Simulation summary

Q: What does DFT-HSE06 give for Mn$_2$PtS$_6$ (space group C2/m)?
A: The theoretical layer band gap is 1.35 eV.